DFT results

electron-induced dipolar dissociation (DD) of an isolated In(SH) molecule into In⁺ and [SH]⁻
functional: PBE0-D3(BJ)//ωB97X-D3(BJ)
remark: not checked against measurements
reaction threshold energy from thermochemistry at 0 K: 6.83 eV

monoclinic ZrO2 (space group P2_1/c), sulfur incorporated on the oxygen sublattice, Wyckoff 4e, neighbour shell 3 × Zr + 1 × O, d_avg = 2.21 Å
functional: r2SCAN with HSE06 band edges
remark: a further charge may be stable
highest thermodynamically stable charge state: 6 e